Formula & Symmetry & System & Theory & Remark & Result \\
\hline
Au3AgSn3 & R-3 & (0001) surface, 11.5 Å film & DFT (LDA) & doubtful & mean density of states in a window of roughly ±0.2 eV centred on EF 0.342 states/eV per atom \\
CaPt2Ga2 & - & (100) film, about 8 Å thick (on the ordered crystal's own axes), with Sr for the outermost Ca & DFT (PBEsol) & doubtful & mean density of states in a window of roughly ±0.2 eV centred on EF 0.482 states/eV per atom \\
Ta8V(110) surface & I4/mmm & 13.8 Å film & DFT (r2SCAN) & - & mean density of states in a window of roughly ±0.2 eV centred on EF 1.258 states/eV per atom \\
NiTi(010) surface & Pnma & 8.1 Å film & HSEsol & - & mean density of states in a window of roughly ±0.2 eV centred on EF 0.709 states/eV per atom \\
Y2Au2Bi & P4/mbm & (100) surface, 7.9 Å film & DFT (PBEsol) & - & mean density of states in a window of roughly ±0.2 eV centred on EF 0.752 states/eV per atom \\
VPd & P4/nmm & (001) surface, 5.9 Å film & optB86b-vdW & doubtful & mean density of states in a window of roughly ±0.2 eV centred on EF 1.426 states/eV per atom \\
ScZrIn(10-10) surface & P63/mmc & 8.6 Å film & HSEsol+SOC & doubtful: the cells may differ in a second way, such as a distortion that only some of them made, so their differences needn't come from the stated change & mean density of states in a window of roughly ±0.2 eV centred on EF 0.782 states/eV per atom \\
LaBi3 & I4/mmm & (100) surface, 4.7 Å film & LDA (VWN) & - & mean density of states in a window of roughly ±0.2 eV centred on EF 0.714 states/eV per atom \\
NbFeNi2 & I4/mmm & - & PBEsol+SOC & - & mean density of states in a window of roughly ±0.2 eV centred on EF 0.815 states/eV per atom; maximum site-projected spin moment 1.669 μ_B; magnitude of the largest atomic orbital magnetic moment 0.048 μ_B \\
TiNiGe2 & P4/nmm & - & DFT (LDA) & - & mean density of states in a window of roughly ±0.2 eV centred on EF 0.754 states/eV per atom \\
PtAuAg2(010) surface & C2/m & 4.2 Å film & DFT (PBEsol) & doubtful & mean density of states in a window of roughly ±0.2 eV centred on EF 0.517 states/eV per atom \\
MgTaRu2 & Fm-3m & - & DFT (PBEsol) & - & mean density of states in a window of roughly ±0.2 eV centred on EF 0.742 states/eV per atom; mean magnitude of the group velocity on the Fermi surface 4.131 10⁵ m/s \\
Pt3Au(110) surface & Pmmm & 9.1 Å film & r2SCAN+SOC & - & mean density of states in a window of roughly ±0.2 eV centred on EF 1.226 states/eV per atom \\
NiAgSe3(010) surface & C2/m & 5.8 Å film & DFT (r2SCAN) & - & mean density of states in a window of roughly ±0.2 eV centred on EF 0.290 states/eV per atom \\
HfTaAu & P4/nmm & (100) surface, 8.6 Å film & mBEEF & - & mean density of states in a window of roughly ±0.2 eV centred on EF 0.810 states/eV per atom \\
Zr2Sn(10-10) surface & P63/mmc & 8.7 Å film & DFT (r2SCAN) & - & mean density of states in a window of roughly ±0.2 eV centred on EF 0.859 states/eV per atom \\
V6Ga2C & I4/mmm & (101) surface, 4.4 Å film & DFT (LDA) & - & mean density of states in a window of roughly ±0.2 eV centred on EF 1.322 states/eV per atom \\
FeCoSi(10-10) surface & P-62m & 5.1 Å film & HISS & - & mean density of states in a window of roughly ±0.2 eV centred on EF 0.194 states/eV per atom; spin polarization ratio near the Fermi energy 61.81 %; maximum site-projected spin moment 3.048 μ_B \\
CuGe2As3(010) surface & Imm2 & 5.9 Å film & DFT (r2SCAN) & - & mean density of states in a window of roughly ±0.2 eV centred on EF 0.217 states/eV per atom \\
TaMoS2Se2 & Pmc21 & atomically thin sheet, 4 layers & rVV10 & - & mean density of states in a window of roughly ±0.2 eV centred on EF 0.562 states/eV per atom \\
Sc3Mo4(100) surface & I4/mmm & 6.3 Å film & DFT (PBEsol) & - & mean density of states in a window of roughly ±0.2 eV centred on EF 1.669 states/eV per atom \\
Ca2Au3Al4Si2(110) surface & Cmmm & 4.1 Å film & vdW-DF-cx & doubtful & mean density of states in a window of roughly ±0.2 eV centred on EF 0.484 states/eV per atom \\
Sc3Hf2N4(001) surface & C2/m & 6.7 Å film & hybrid DFT (HSE06) & - & mean density of states in a window of roughly ±0.2 eV centred on EF 0.424 states/eV per atom \\
hexagonal palladium monotelluride(10-10) surface & - & 14.4 Å film & TM & - & mean density of states in a window of roughly ±0.2 eV centred on EF 0.483 states/eV per atom \\
Ti2Pt2In(100) surface & P4/mbm & 3.7 Å film & hybrid DFT (HSE06) & - & mean density of states in a window of roughly ±0.2 eV centred on EF 0.804 states/eV per atom \\
La3Pt2NiZnSn2 & Amm2 & - & DFT (r2SCAN) & - & mean density of states in a window of roughly ±0.2 eV centred on EF 0.608 states/eV per atom \\
Ti3SnC(100) surface & P4/mbm & 11.8 Å film & r2SCAN+SOC & - & mean density of states in a window of roughly ±0.2 eV centred on EF 0.965 states/eV per atom \\
In6GaBi2(110) surface & C2/m & 9.3 Å film & DFT (r2SCAN) & - & mean density of states in a window of roughly ±0.2 eV centred on EF 0.409 states/eV per atom \\
FeCo3Ge(001) surface & Cmcm & 5.9 Å film & r2SCAN+rVV10 & - & mean density of states in a window of roughly ±0.2 eV centred on EF 0.606 states/eV per atom; spin polarization ratio near the Fermi energy -41.35 %; maximum site-projected spin moment 3.180 μ_B \\
HfTi2C2(11-20) surface & R-3m & 7.9 Å film & hybrid DFT (HSE06) & - & mean density of states in a window of roughly ±0.2 eV centred on EF 0.422 states/eV per atom \\
Ni2AgIn2(11-20) surface & P3m1 & 4.3 Å film & DFT (LDA) & doubtful & mean density of states in a window of roughly ±0.2 eV centred on EF 0.713 states/eV per atom \\
Nb5Pd2(100) surface & I4/mmm & 6.6 Å film & hybrid DFT (HSE06) & - & mean density of states in a window of roughly ±0.2 eV centred on EF 0.785 states/eV per atom \\